Computed values

- InGaZnO$_{4}$ quenched into the amorphous state at 270 K ps⁻¹, O atom (bonded to 3 In and 1 Zn; 3.36 Å from the defect) at an O vacancy holding two H (charge +2; as one H on metal and a hydroxyl; the missing O was bonded to 2 In and 2 Ga; nearest metals Ga at 1.8 Å, In at 2.0 Å, Ga at 2.4 Å, In at 2.6 Å and In at 3.7 Å): DFT-r2SCAN (remark: not checked against measurements; a learned potential made the glass; without the cell's charged background, about 0.2 eV higher per unit of positive charge; with the core hole its sign may differ) initial-state contribution to the O 1s binding energy shift from the average over O atoms in the defect-free film 0.42 eV, O 1s binding energy shift in the initial-state approximation, relative to the same atom without the defect 0.12 eV